We ran PBEsol + Landauer transport on the CsCl-type NiAl(110) / 3.4 N atoms per nm² / CsCl-type NiAl(110) junction (listed from the bottom up, close-packed rows parallel) (remark: the same calculation in r2SCAN missed its lab check on sharp joins of pure metals; an idealized interface) and found that its specific resistance is 0.667 fΩ m², its mean reflection coefficient for electrons is 40.8 % and its G/A (Landauer) is 0.6109 ×10¹⁵ S/m².